Simulation summary

formula; symmetry; system; theory; net magnetic moment [μB per atom]
IrRh2CoAl4; R-3m; (11-20) surface, 6.2 Å film; PBEsol; 0.1